compound & symmetry & system & functional & result \\
\hline
B$_2$NAs & R3m & - & LDA & heat of formation -0.2 eV atom⁻¹ \\
cubic pyrochlore Cd$_2$Re$_2$O$_7$ & - & - & PBEsol & net magnetic moment μ 0.1 μB/atom \\
GaCl$_3$ & - & freestanding sheet, in the ScCl$_3$ lattice & PBEsol & ⟨d$_{NN}$⟩ 2.407 angstrom; vertical height h between the lowest and highest atoms 2.681 angstrom; mean bond length between the Ga site and its 6 nearest neighbours 2.407 angstrom \\
W$_2$SeTe$_3$ & P3m1 & - & rVV10 & lowest zone-center optical phonon frequency (negative if imaginary) 20.84 cm-1 \\
WS$_2$ & P6$_3$/mmc & ε$_{biax}$ = +3% in the (0001) plane & GFN1-xTB (tight binding) & E$_{strain}$ 21.55 meV per atom; ⟨σ$_∥$⟩ (tension positive) 6.444 GPa \\
GaSbTe3 & - & sheet & rev-vdW-DF2 & IP 4.9 eV \\
SiS2-type BeCl$_2$ & - & under biaxial strain of +2% in the (100) plane, other dimensions fixed & MACE-MPA-0+D3(BJ) (machine-learned potential) & lowest zone-center optical phonon frequency (negative if imaginary) 60.31 cm-1 \\
GaAlP$_2$ & P3m1 & - & PBE+D3(BJ) & volume per atom 20 Å3/atom \\